| Compound | Symmetry | System | Method | Remark | Wavenumber of the lowest-lying optical phonon at the Brillouin zone centre (negative if imaginary) [1/cm] |
|---|---|---|---|---|---|
| Cu$_{2}$CoMnO$_{4}$ | I$\bar{4}$m2 | - | PET-OMat-S (machine-learned potential) | doubtful: it relaxed to a cell whose proportions differ from the given one's by over 8% | 72.66 |
| Ge$_{3}$Si | P$\bar{6}$m2 | [0001] axis strained uniaxially by +3% | PET-OMAD-S (machine-learned potential) | - | 51.63 |